First-principles data

We ran PBE on the (0001) surface of TaSi in P63/mmc (14.8 Å film) (remark: doubtful) and found that its near-Fermi-level density of states (DOS, window half-width ≈ 0.2 eV) is 0.614 states/eV per atom. We ran WC on a (010)-oriented slab of NiCu2 (around 11 angstroms thick, outermost copper swapped out for iron) and found that its electron work function is 4.43 eV. We ran MACE-MPA-0 (machine-learned potential) on PtAlGa in No. 216 and found that its ω_max(Γ) of the simulation cell is 246.6 cm-1 and its energy of mixing ΔE_mix (reference states: PtGa2 and PtAl2, both in space group Fm-3m) is 4.153 meV per atom. We ran r2SCAN on an isolated sheet of Ge4H and found that its calculated Eg (direct) is 0.368 eV. We ran PBEsol on polar orthorhombic hafnium(IV) oxide(010) in No. 29 (10.1 Å thick film) (remark: doubtful: it includes the strain energy of another functional's geometry) and found that its surface formation energy is 1.93 J/m². We ran r²SCAN+SOC on rock-salt indium(II) telluride(001) (15.7 Å thick film) and found that its electron work function is 4.43 eV. In the lab, bulk ZnS (sphalerite, F-43m) shows a band gap of 3.6 eV (at Γ). When the (001) surface of ZnS in P42/mnm (7.6 Å film) is calculated with HSE06@PBE, the calculated Eg (direct) is 3.763 eV. We ran PET-MAD-S 1.6 (machine-learned potential) on RbKGeF6(11-20) in No. 156 (5.9 Å thick film) and found that its surface formation energy is 0.41 J/m². When BiSb3Te6 in No. 8 is calculated with PBE+D3(BJ) (remark: doubtful: the average over energy may be far from the value at the Fermi level itself, and can even change the other way), the near-Fermi-level density of states (DOS, window half-width ≈ 0.4 eV) is 0.179 states/eV per atom. When a neutral v_{O} center (next to 4 Mg and 2 Zn) in Mg3ZnO4 in No. 65 (-1% biaxial strain in the (001) plane (cubic {110}), 32-atom supercell) is calculated with PBEsol, the average nearest-neighbor outward relaxation at the defect site is -0.049 Å and the maximum atomic displacement in the host lattice is 0.283 Å. We ran HSEsol on Se substituting for S (next to 1 Sn and 2 Zr) in ZrSnS4 in P2/m (1 in 16) and found that its calculated max. energy gap near EF is 0.539 eV and its calculated HOMO-LUMO energy gap ΔEHL is 0.539 eV. When InGa3P2As2 in No. 42 is calculated with SevenNet-0 (machine-learned potential), the shear sound speed (polycrystalline) is 2.418 km s⁻¹ and the θD from elastic constants is 281.6 K.